With GLLB-SC, we obtain for TiSiC2 (P63mc) a hole effective mass m$_{h}$* harmonically averaged over directions of 0.922 m_0.
With DFT (PBEsol), we obtain for Al1 Ga1 O6 Sc2 (P$\bar{6}$m2) a hole effective mass m$_{h}$* harmonically averaged over directions of 1.119 m_0, a VRH shear modulus G of 94.69 GPa, a Hill-averaged Young's modulus of 245.4 GPa, an elastic stiffness constant C$_{11}$ of 316.5 GPa and an elastic stiffness constant C$_{12}$ of 152.7 GPa.
Calculations on AlSb (F-43m) (-1.5% biaxial strain in the (001) plane) with r²SCAN+rVV10 yield a hole effective mass m$_{h}$* harmonically averaged over directions of 0.203 m_0, an E(ε) − E(0) of 3.715 meV per atom and a direction-averaged in-plane stress σ$_{ip}$ (positive for tension) of -1.381 GPa. Experiment gives unstrained AlSb (F-43m) a hole mass of 0.4 m_e (mean value).
Calculations on Ga5ScN6 (R3) with mBJ yield a hole effective mass m$_{h}$* harmonically averaged over directions of 0.741 m_0.
With PW91, we obtain for Ti2Pt2GeSi (R3m) a hole effective mass m$_{h}$* harmonically averaged over directions of 0.694 m_0.
With GLLB-SC, we obtain for ScGaAlN3 (P3m1) (+3.6% shear strain between [1-100] and [11-20]) a hole effective mass m$_{h}$* harmonically averaged over directions of 0.719 m_0.
With DFT-LDA, we obtain for Ge1 Mg2 N4 Si1 (Pc) (+2% strain along [100], no Poisson relaxation) a hole effective mass m$_{h}$* harmonically averaged over directions of 1.570 m_0, an E(ε) − E(0) of 4.086 meV per atom and a σ (uniaxial, tension positive) of 6.129 GPa.
Calculations on S1 Sb2 Se1 Te1 (R3m) (+1.5% equibiaxial strain in (0001)) with revPBE+D3(BJ) yield a hole effective mass m$_{h}$* harmonically averaged over directions of 0.198 m_0.
With DFT (PBE), we obtain for Ge1 Hf1 O8 Si1 Zr1 (Imm2) a hole effective mass m$_{h}$* harmonically averaged over directions of 1.665 m_0.
Calculations on In4 N8 Sc3 Y1 (P3m1) (-2% equibiaxial strain in (11$\bar{2}$0)) with DFT (PBEsol) (remark: doubtful) yield a hole effective mass m$_{h}$* harmonically averaged over directions of 3.368 m_0.
Calculations on ordered Si$_{2.5}$Ge$_{0.5}$N$_{4}$ (Pm) (-1.5% equibiaxial strain in (001)) with DFT-LDA yield a hole effective mass m$_{h}$* harmonically averaged over directions of 1.095 m_0.
With DFT (PBEsol), we obtain for H4 Na2 Pt1 (I4/mmm) (remark: doubtful) a hole effective mass m$_{h}$* harmonically averaged over directions of 2.007 m_0.
With mBJ, we obtain for O6 Pb2 Sc1 Ta1 (Pmm2) (uniaxial [100] strain of -1%) (remark: doubtful) a hole effective mass m$_{h}$* harmonically averaged over directions of 0.648 m_0.
With r2SCAN meta-GGA, we obtain for cubic LaAlO$_{3}$ (Pm$\bar{3}$m) (-2% equibiaxial strain in (111)) (remark: doubtful) a hole effective mass m$_{h}$* harmonically averaged over directions of 0.911 m_0.
Calculations on sinoite (Si$_{2}$N$_{2}$O) with MS2 yield a hole effective mass m$_{h}$* harmonically averaged over directions of 2.384 m_0.
Calculations on 8H-SiC (uniaxial [0001] strain of -1.5%) with GFN1-xTB (tight binding) yield a hole effective mass m$_{h}$* harmonically averaged over directions of 0.739 m_0, an E(ε) − E(0) of 3.390 meV per atom and a σ (uniaxial, tension positive) of -6.445 GPa. As measured, unstrained SiC (alpha, wurtzite, P63mc) has a hole mass of 1 m_e (300 K).
With PBEsol+D3, we obtain for Be1 S4 Zn3 (P3m1) a hole effective mass m$_{h}$* harmonically averaged over directions of 0.484 m_0.
With PBEsol+D3(BJ), we obtain for CdHgZn2S4 (P3m1) (+3% biaxial strain in the (0001) plane) a hole effective mass m$_{h}$* harmonically averaged over directions of 0.418 m_0, an E(ε) − E(0) of 12.59 meV per atom and a direction-averaged in-plane stress σ$_{ip}$ (positive for tension) of 2.965 GPa.
With r2SCAN meta-GGA, we obtain for Cd4 Hg1 Te6 Zn1 (Pm) (uniaxial [010] strain of +0.75%) a hole effective mass m$_{h}$* harmonically averaged over directions of 0.186 m_0, an E(ε) − E(0) of 0.218 meV per atom and a σ (uniaxial, tension positive) of 0.322 GPa.
With DFT (PBEsol), we obtain for C1 Cl1 La1 N2 (P2$_{1}$/m) (+4.5% equibiaxial strain in (001)) a hole effective mass m$_{h}$* harmonically averaged over directions of 2.304 m_0, an E(ε) − E(0) of 33.89 meV per atom and a direction-averaged in-plane stress σ$_{ip}$ (positive for tension) of 7.232 GPa.
Calculations on AlVO4 (Cmmm) with r2SCAN meta-GGA yield a hole effective mass m$_{h}$* harmonically averaged over directions of 1.708 m_0.
Calculations on Al1 Na3 P2 (C2/c) with DFT-LDA (remark: doubtful) yield a hole effective mass m$_{h}$* harmonically averaged over directions of 1.365 m_0.
Calculations on MoSSe (Cm) with vdW-DF2 yield a hole effective mass m$_{h}$* harmonically averaged over directions of 0.868 m_0.
Calculations on Ca1 Cd1 I4 (C2/m) with PBEsol+D3 (remark: doubtful) yield a hole effective mass m$_{h}$* harmonically averaged over directions of 0.860 m_0.